Simulation summary

1. MnLaYO$_{4}$ (I4mm), with the lattice vectors of MgLaYO$_{4}$: LDA magnetic moment per atom 0.57 μB per atom
2. MnSeO$_{4}$ (Cmcm), magnetic ordering: ferromagnetic: r2SCAN magnetic moment per atom 0.83 μB per atom
3. AgIn (Imma): PBEsol (remark: doubtful) unit cell dimension c 11.05 Å
4. Hf$_{3}$SnO$_{8}$ (P-43m): r2SCAN (remark: without LO-TO splitting) highest optical phonon frequency at Γ 735 cm-1